Formula & Symmetry & Functional & Result \\
\hline
LiV2O3 & C2/m & r2SCAN+U & volume 9.1 Å³/atom \\
InGe3N5 & Pca2_1 & DFT-r2SCAN & net moment 0.00 μB/atom \\
MgSi2Se5 & Cmcm & r2SCAN+rVV10 & net moment 0.00 μB/atom \\
VFe2B4 (141) surface & Immm & DFT-r2SCAN & work function 4.51 eV \\
Mg4(BH4)(BO3)2F & P2 & r2SCAN+rVV10 & shear modulus 16 GPa; Young's modulus 45 GPa \\
BaYNiO4 & P4/mmm & r2SCAN+U & volume 14.9 Å³/atom \\
BiSi2O4 & P-1 & DFT-r2SCAN & density 4.20 g/cm³; energy above competing phases 39 meV/atom; cohesive energy 5.83 eV/atom \\
NaFeCr4S8 & Cm & DFT-HSE06 & computed band gap 1.03 eV \\